Simulation summary

Q: What does HSE03 give for SrMgAu2Ge2 [C2/m] (remark: doubtful)?
A: The density of states N(E) averaged over approximately EF ± 0.4 eV is 0.344 states/eV per atom.

Task: estimate the DFT-PBEsol result for RuTa [P4/mmm, no. 123].
Answer: density of states N(E) averaged over approximately EF ± 0.4 eV 0.954 states/eV per atom